Calculated properties

rev-vdW-DF2 predicts that SnHfO3 (R-3) has an atomic volume of 17 Å3/atom.
GLLB-SC predicts that zinc-blende GaAs (F4̄3m) has a me* of 0.03 m₀. Experiment gives it an electron mass of 0.07 m_e (band edge).